Simulation summary

compound, system, theory, remark, result
wurtzite-structure AlN with 25% of its cation sites occupied by Sc, "single-domain (0001) epitaxial film, -1% biaxial strain, alloy modeled by one Al36Sc12N48 SQS", r²SCAN, not checked against measurements, "effective piezoelectric coefficient d33,f of a clamped film along the film normal 6.79 pm/V"
wurtzite AlN with Gd on 8.33% of the cation sites, "(0001) film at -1% biaxial strain, one quasi-random Al44Gd4N48 cell, single domain", LDA, the same calculation in r2SCAN+rVV10 missed its lab check, "effective piezoelectric coefficient d33,f of a clamped film along the film normal 4.52 pm/V"
"scandium-doped Hf0.5Zr0.5O2 in the polar Pca2_1 phase, Sc on 6.25% of cation sites with compensating V_O on 1.56% of O sites", "coherently strained (111) film, -2% biaxial, disorder represented by one Hf15Zr15Sc2O63 quasirandom cell, single ferroelectric domain, 1-axis long, 3-axis parallel to the fluorite-referenced polarization", r²SCAN, not checked against measurements, "effective piezoelectric coefficient d33,f of a clamped film along the film normal -2.83 pm/V"
polar orthorhombic (Pca21) ZrO2 with Zn on 3.12% of the cation sites and compensating vacancies on 1.56% of the O sites, "(001) film at -2% biaxial strain, one quasi-random Zr31ZnO63 cell, single domain, axis 1 the long one and 3 along the polarization as counted from fluorite", r²SCAN+rVV10, not checked against measurements; functionals disagree widely, "effective piezoelectric coefficient d33,f of a clamped film along the film normal -2.21 pm/V"
wurtzite-structure AlN with 33.3% of its cation sites occupied by Y, "single-domain (0001) epitaxial film, +1% biaxial strain, alloy modeled by one Al32Y16N48 SQS", r²SCAN+rVV10, this method missed its lab check, "effective piezoelectric coefficient d33,f of a clamped film along the film normal 10.32 pm/V"
wurtzite-structure Al0.75Sc0.25N with 8.33% of its cation sites occupied by Y, "single-domain (0001) epitaxial film, +3% biaxial strain, alloy modeled by one Al32Sc12Y4N48 SQS", LDA, the same calculation in r2SCAN+rVV10 missed its lab check, "effective piezoelectric coefficient d33,f of a clamped film along the film normal 26.17 pm/V"
"polar orthorhombic (Pca21) ZrO2 with Al on 12.5% of the cation sites, Ti on 6.25% of the cation sites and compensating vacancies on 3.12% of the O sites", "stress-free, one quasi-random Zr26Al4Ti2O62 cell, single domain, axis 1 the long one and 3 along the polarization as counted from fluorite", HSE06, not checked against measurements; the polar phase is strongly distorted, "d33,f (clamped film, along c) -9.07 pm/V"
wurtzite AlN with Sc on 41.7% of the cation sites, "(0001) film at 0% biaxial strain, one quasi-random Al28Sc20N48 cell, single domain", r²SCAN+rVV10, not checked against measurements; functionals disagree widely, "effective piezoelectric coefficient d33,f of a clamped film along the film normal 17.14 pm/V"
"beryllium-doped Hf0.5Zr0.5O2 in the polar Pca2_1 phase, Be on 3.12% of cation sites with compensating V_O on 1.56% of O sites", "coherently strained (001) film, -2% biaxial, disorder represented by one Zr16Hf15BeO63 quasirandom cell, single ferroelectric domain, 1-axis long, 3-axis parallel to the fluorite-referenced polarization", PBEsol, not checked against measurements; functionals disagree widely, "effective piezoelectric coefficient d33,f of a clamped film along the film normal -2.49 pm/V"
"N-substituted o-ZrO2 (Pca2₁, polar) with N on 3.12% of anion sites and compensating vacancies on 1.56% of O sites", "(001) layer strained 0% along both in-plane axes, Zr32O61N2 cell, single ferroelectric domain, long axis labeled 1, polarized along axis 3 relative to the fluorite structure", PBEsol, not checked against measurements, "effective piezoelectric coefficient d33,f of a clamped film along the film normal -3.19 pm/V"
"yttrium-doped HfO2 in the polar Pca2_1 phase, Y on 12.5% of cation sites with compensating V_O on 3.12% of O sites", "coherently strained (111) film, 0% biaxial, disorder represented by one Hf28Y4O62 quasirandom cell, single ferroelectric domain, 1-axis long, 3-axis parallel to the fluorite-referenced polarization", PBEsol, not checked against measurements, "effective piezoelectric coefficient d33,f of a clamped film along the film normal -0.22 pm/V"
polar o-ZrO2 with 6.25% of the cations replaced by Ce, "coherently strained (001) film, -1% biaxial, disorder represented by one Zr30Ce2O64 quasirandom cell, single ferroelectric domain, 1-axis long, 3-axis parallel to the fluorite-referenced polarization", PBEsol, not checked against measurements, "effective piezoelectric coefficient d33,f of a clamped film along the film normal -3.61 pm/V"
polar orthorhombic (Pca21) Hf0.5Zr0.5O2 with Sn on 18.8% of the cation sites, "stress-free, one quasi-random Hf13Zr13Sn6O64 cell, single domain, axis 1 the long one and 3 along the polarization as counted from fluorite", r²SCAN+rVV10, not checked against measurements, "d33,f (clamped film, along c) -7.74 pm/V"
polar orthorhombic (Pca21) Hf0.5Zr0.5O2 with Ba on 3.12% of the cation sites and compensating vacancies on 1.56% of the O sites, "(111) film at +3% biaxial strain, one quasi-random Zr16Hf15BaO63 cell, single domain, axis 1 the long one and 3 along the polarization as counted from fluorite", r²SCAN+rVV10, not checked against measurements; functionals disagree widely, "effective piezoelectric coefficient d33,f of a clamped film along the film normal -0.93 pm/V"
wurtzite GaN with Y on 33.3% of the cation sites, "(0001) film at -1% biaxial strain, one quasi-random Ga32Y16N48 cell, single domain", r²SCAN, the same calculation in r2SCAN+rVV10 missed its lab check, "effective piezoelectric coefficient d33,f of a clamped film along the film normal 6.88 pm/V"
"beryllium-doped ZrO2 in the polar Pca2_1 phase, Be on 3.12% of cation sites with compensating V_O on 1.56% of O sites", "coherently strained (001) film, -2% biaxial, disorder represented by one Zr31BeO63 quasirandom cell, single ferroelectric domain, 1-axis long, 3-axis parallel to the fluorite-referenced polarization", PBEsol, not checked against measurements; functionals disagree widely, "effective piezoelectric coefficient d33,f of a clamped film along the film normal -3.25 pm/V"